At the PBEsol level, the band of the Si-Cl stretch of Cl bonded to Si (mixed with the motion of the slab's own bonds; one mode per cell) at the reacting site after the step SiH3Cl(g) → SiH3* + Cl* (at two bonded surface atoms (bare Si and bare Si)) on otherwise H-passivated (110) surface of Si (1.3 nm² supercell) (remark: not checked against measurements; the product may have lower forms) shows an infrared intensity (per cell, field normal to the surface) of 1.1 km/mol.